Computed values

We ran DFT-PBEsol on a neutral Sb vacancy (site 8 of 8) in InGa3Sb4 [R3m] (48-atom cell, from the pure elements) (remark: doubtful) and found that its ΔE_f is 2.70 eV.
When a neutral Kr interstitial in SrLu2O4 [Cmcm] (28-atom cell, from the pure elements) is calculated with PBEsol+D3(BJ) (remark: doubtful: it includes the strain energy of another functional's geometry), the ΔE_f is 6.25 eV.
When a neutral Fe vacancy (site 3 of 6) in Fe14CoGe [Cmmm] (32-atom cell, from the pure elements) is calculated with MACE-MPA-0 (machine-learned potential), the ΔE_f is 2.25 eV.
We ran rVV10 on a neutral vanadium-on-Te antisite defect (site 1 of 4) in hexagonal Mo2Te8VW [P-6m2, hexagonal] (vs. pure elements, 36 atoms/cell) (remark: doubtful: this method may have relaxed the cell to another structure than the given one) and found that its ΔE_f is 2.95 eV.